First-principles data

- acetic acid adsorbed on bare Mo(110), coverage 0.89 per nm², intact: rev-vdW-DF2 shortest bond from adsorbate C to surface Mo 2.22 Å